DFT results

ZnRu4Si3 (space group P4/mmm, No. 123) | r²SCAN | E_form -0.54 eV atom⁻¹
Ba5C24F8 (space group P3, No. 143) | r²SCAN | E_form -1.36 eV atom⁻¹
Ti3Bi2La2O12 (space group Aea2, No. 41) | r2SCANh | E_form -3.02 eV atom⁻¹
Ge7Si (space group Pm) | r²SCAN | E_form 0.04 eV atom⁻¹
Al4Ge3O12 (space group C2/m, No. 12) | r²SCAN | E_form -2.59 eV atom⁻¹
Nb2B2C (space group R-3m, No. 166) | r²SCAN | E_form -0.71 eV atom⁻¹
Ca8MgNiPtCd (space group Imm2) | r²SCAN | E_form -0.29 eV atom⁻¹
Al4Cu9Sr (space group I4/mcm, No. 140) | r²SCAN | E_form -0.25 eV atom⁻¹
half-Heusler YAuSn (space group F-43m) | r²SCAN | E_form -0.96 eV atom⁻¹
niobium disulfide (space group R-3m, No. 166) | rev-vdW-DF2 | E_form -1.10 eV atom⁻¹; vs experiment: NbS2 (phase not stated): formation enthalpy -356 kJ/mol (298.15 K)
Au3Cr7O12 (space group P63/mcm) | r2SCAN+U | E_form -1.88 eV atom⁻¹
dimolybdenum boride (space group Fddd, No. 70) | r²SCAN | E_form -0.32 eV atom⁻¹; vs experiment: Mo2B (tetragonal, I4/mcm): formation enthalpy -106.8 kJ/mol
Ga2Ag2Te3Se (space group C2, No. 5) | r2SCAN+rVV10 | E_form -0.35 eV atom⁻¹
zinc silicate (space group R-3, No. 148) | r²SCAN | E_form -2.26 eV atom⁻¹; vs experiment: formation enthalpy -1636.7 kJ/mol (298 K)
SnKSb (space group P6_3mc, No. 186) | r²SCAN | E_form -0.44 eV atom⁻¹
Mg3GeSe4 (space group P4/nmm, No. 129) | r2SCAN+rVV10 | E_form -1.13 eV atom⁻¹